{"compound": "hexagonal IrTiGe", "space_group": "P6̄m2", "system": "(112̄0) surface, thickness t = 6.4 Å", "method": "r2SCAN+SOC", "work function [eV]": 4.48}
{"compound": "monoclinic NiFeSe₄", "space_group": "C2/m", "system": "ultrathin sheet, 1 ML", "method": "HSE06", "work function [eV]": 5.09}
{"compound": "tetragonal Ir₂Ti₂Mg", "space_group": "P4/mbm", "system": "(101) surface, thickness t = 10.9 Å", "method": "r2SCAN+SOC", "work function [eV]": 3.80}
{"compound": "YIrGa", "space_group": "Pnma", "system": "(001) surface, 15.4 Å film", "method": "r2SCAN+SOC", "work function [eV]": 2.92}